First-principles data

Crystal  Space group  Case  Functional  Result
Fe2BiSbO8  Immm  -  TASK  maximum site-projected spin moment 4.259 μ_B
CrTiSi3C5  P3m1  -1% biaxial strain in the (0001) plane  r2SCAN+rVV10  maximum site-projected spin moment 1.783 μ_B; total energy per atom referenced to zero strain 3.308 meV atom⁻¹; average in-plane stress (σ_xx + σ_yy)/2 (tensile > 0) -4.867 GPa
Ag₂AuCoO₄  Pm  in the Na₂AuCoO₄ lattice  HSE06  maximum site-projected spin moment 1.794 μ_B
Ca₂MnN₂  C2/m  -  rMS-RPBEl  maximum site-projected spin moment 2.231 μ_B